Calculated properties

Q: What does DFT (r2SCAN) give for Ni2AsBr (P-6m2) (on the lattice of Ni2PBr)?
A: The electronic density of states near the Fermi level (within about 0.2 eV) is 0.766 states/eV per atom and the average vF is 2.882 10⁵ m/s.

Q: What does rSCAN give for tetragonal tungsten disilicide (I4/mmm)?
A: The electronic density of states near the Fermi level (within about 0.2 eV) is 0.069 states/eV per atom.

Task: estimate the DFT (PBEsol) result for Mg4N (Pm-3m).
Answer: electronic density of states near the Fermi level (within about 0.2 eV) 0.375 states/eV per atom

Task: estimate the DFT (LDA) result for AlB2-type tantalum diboride (P6/mmm).
Answer: electronic density of states near the Fermi level (within about 0.2 eV) 0.310 states/eV per atom and average vF 9.195 10⁵ m/s

Task: estimate the DFT (PBEsol) result for Pt3Zn3Sn2 (P-6m2) (+3% biaxial strain in (0001), no Poisson relaxation) (remark: doubtful).
Answer: electronic density of states near the Fermi level (within about 0.2 eV) 0.394 states/eV per atom

Q: What does DFT (PBE) give for IrPt2NiSi4 (Pm) (+1.5% biaxial strain in the (100) plane)?
A: The electronic density of states near the Fermi level (within about 0.2 eV) is 0.258 states/eV per atom.

Q: What does DFT (PBEsol) give for LiZn (Pm-3m)?
A: The electronic density of states near the Fermi level (within about 0.2 eV) is 0.302 states/eV per atom and the average vF is 10.78 10⁵ m/s.

Task: estimate the DFT (PBEsol) result for TlInSb2 (P4/mmm).
Answer: electronic density of states near the Fermi level (within about 0.2 eV) 0.480 states/eV per atom and average vF 8.390 10⁵ m/s